Se1 Te1 W1, atomically thin sheet, parallel-stacked bilayer, Te on top of Se
functional: PW91
calculated E<sub>gap</sub>: 0.85 eV

BaLaAl2Si2 (P6mm), 1 + 1 superlattice
functional: r2SCAN
density of states within about 0.4 eV of the Fermi energy: 0.478 states/eV per atom

Y2TaNbO8 (P-4m2), 2 + 2 superlattice
functional: PBE
V/N: 15.0 A^3/atom

Ba1 Mo1 O6 Sr1 W1 (P4mm, no. 99), superlattice with 1/1 periodicity
functional: PBEsol
V/N: 12.8 A^3/atom